Calculated properties

Hf2Pt3 (I4/mmm) by DFT-r2SCAN => net spin moment 0.00 μB/atom
Eu2InC (P4/mmm) by DFT-r2SCAN => net spin moment 1.82 μB/atom
Li5NBr2 (P4/mmm) by r²SCAN+rVV10 => net spin moment 0.00 μB/atom
Ba7Mo2Tc4O21 (R-3m) by r²SCAN+U => net spin moment 0.00 μB/atom
BaCd2P2 (Pnma) by DFT-r2SCAN => net spin moment 0.00 μB/atom
Zr2GaN (P63/mmc) by DFT-PBE => net spin moment 0.00 μB/atom
ZrCoP (Pnma) by DFT-r2SCAN => net spin moment 0.00 μB/atom
U2BN (R-3m) by DFT-PBE => net spin moment 0.00 μB/atom
Ni2BeAs (Pmmn) by DFT-PBE => net spin moment 0.00 μB/atom
SiH3F3·H2O (P21) by r²SCAN+D3 => net spin moment 0.00 μB/atom
CsAgBr3 (I4/mmm) by r²SCAN+rVV10 => net spin moment 0.00 μB/atom
NaRhSe2 (R-3m) by DFT-r2SCAN => net spin moment 0.00 μB/atom
Tl2WO4 (P-3m1) by DFT-HSE06 => net spin moment 0.00 μB/atom
K2NaReH6 (Fm-3m) by r²SCAN+rVV10 => net spin moment 0.00 μB/atom
CaReB4 (Cmmm) by DFT-r2SCAN => net spin moment 0.00 μB/atom
LiBe5H11 (C2221) by DFT-PBEsol => net spin moment 0.00 μB/atom